DFT results

formula	symmetry	system	theory	remark	result
Mg₃Pt₂Cu	P4/mmm, No. 123	-	DFT (r2SCAN)	-	mean atomic volume 15.4 Å³/atom
HfSn₄S₆Se₄	P3m1, No. 156	-0.75% biaxial strain in the (0001) plane	rVV10	without LO-TO splitting	highest optical phonon frequency at Γ 326 cm-1
LaPd₂In	R3̄m, No. 166	-	PBEsol+DMFT	-	largest lasting magnetic moment of any d shell in the paramagnetic regime 0.009 μB; maximum equal-time d-shell moment 0.699 μB; effective mass enhancement 1.009
AlCu	P6/mmm, No. 191	+2.4% uniaxial strain along [1-100], other dimensions held	DFT-LDA	doubtful	E_strained − E_unstrained 5.617 meV atom⁻¹